First-principles data

| Formula | Method | Remark | log10(k_∞/cm³ molecule⁻¹ s⁻¹) at 100 °C | log10(k_∞/cm³ molecule⁻¹ s⁻¹) at 200 °C | log10(k_∞/cm³ molecule⁻¹ s⁻¹) at 300 °C | log10(k_∞/cm³ molecule⁻¹ s⁻¹) at 400 °C |
|---|---|---|---|---|---|---|
| homogeneous gas-phase ligand metathesis Si(OCH3)4 + SiH3N(CH3)2 → Si(N(CH3)2)(OCH3)3 + SiH3OCH3 | transition-state theory with Eckart tunneling on ωB97M-V//ωB97X-D3(BJ) | not checked against measurements | -23.4 | -22.1 | -21.2 | -20.5 |